Computed values

compound & space group & system & method & remark & result \\
\hline
paraguanajuatite (Bi$_2$Se$_3$) & - & two-dimensional crystal, 3 monolayers & PBE+D3(BJ) & doubtful & hole mass (harmonic mean over directions) 1.900 m_e \\
Pb$_2$SiGeO$_8$ & #6 & - & PW91 & - & hole mass (harmonic mean over directions) 2.895 m_e \\
BaPbZr$_2$O$_6$ & #123 & - & DFT-r2SCAN & doubtful & hole mass (harmonic mean over directions) 1.628 m_e \\
PbCdTe$_2$ & #160 & - & GLLB-SC & - & hole mass (harmonic mean over directions) 0.462 m_e \\
InGaSeTe & P3m1 & sheet, 3 layers & PBE+D3(BJ) & - & hole mass (harmonic mean over directions) 0.269 m_e \\
YScInN3 & Amm2 & - & DFT-PBE & doubtful & hole mass (harmonic mean over directions) 0.685 m_e \\
Zn2SnGeS6 & R3 & - & revTPSS & doubtful: the gap is so narrow that the bands may be inverted & hole mass (harmonic mean over directions) 0.662 m_e \\
Na2AlGaF8 & Amm2 & - & DFT-r2SCAN & doubtful & hole mass (harmonic mean over directions) 3.001 m_e \\
YCl$_3$ & #12 & - & LDA (VWN) & - & hole mass (harmonic mean over directions) 1.376 m_e \\
Ga$_6$BiPO$_{14}$ & #160 & - & WC & - & hole mass (harmonic mean over directions) 4.136 m_e \\
cubic SrSnO$_3$ & #221 & - & r2SCAN+D3(BJ) & doubtful & hole mass (harmonic mean over directions) 1.012 m_e \\
GaBAl$_2$N$_4$ & #6 & - & DFT (LDA) & - & hole mass (harmonic mean over directions) 0.691 m_e \\
O1-NiO$_2$ & #164 & - & DFT (LDA) & doubtful & hole mass (harmonic mean over directions) 3.429 m_e \\
Al4P2AsSb & Pmm2 & - & DFT-PBEsol & - & hole mass (harmonic mean over directions) 0.364 m_e; shear modulus (Hill average) 39.02 GPa; Young's modulus (Hill average) 99.37 GPa; highest zone-centre vibration of the computed cell 399.4 cm⁻¹; Poisson's ratio (Hill average) 0.273; Vickers hardness (empirical estimate) 5.893 GPa \\
BaSnO$_3$ & #140 & - & DFT-PBE & doubtful & hole mass (harmonic mean over directions) 0.940 m_e \\
GeHf$_2$N$_4$ & #6 & - & DFT-PBE & doubtful & hole mass (harmonic mean over directions) 2.261 m_e \\
InGaAl₂O₆ & R3, rhombohedral & - & vdW-DF-cx & doubtful & hole mass (harmonic mean over directions) 2.027 m_e \\
Li$_2$HfO$_3$ & #15 & - & DFT-PBE & doubtful & hole mass (harmonic mean over directions) 1.214 m_e \\
YGa$_2$AlN$_4$ & #10 & - & LAK & doubtful & hole mass (harmonic mean over directions) 0.498 m_e \\
Zn2SnSiO6 & R3 & - & DFT-PBEsol & - & hole mass (harmonic mean over directions) 2.148 m_e \\
HfZr3Se2S6 & C2 & - & GFN1-xTB (tight binding) & - & hole mass (harmonic mean over directions) 0.472 m_e; highest zone-centre vibration of the computed cell 349.4 cm⁻¹ \\
Hf$_3$ZrO$_8$ & #1 & - & DFT-PBEsol & doubtful & hole mass (harmonic mean over directions) 2.574 m_e \\
Zn$_5$S$_4$Se & #160 & - & DFT-PBEsol & - & hole mass (harmonic mean over directions) 0.384 m_e; shear modulus (Hill average) 32.96 GPa; Young's modulus (Hill average) 86.31 GPa; elastic constant C11 122.3 GPa; elastic constant C12 57.57 GPa \\
Hf$_2$ZrS$_6$ & #12 & two-dimensional crystal, 1 monolayer & vdW-DF-cx & - & hole mass (harmonic mean over directions) 0.253 m_e \\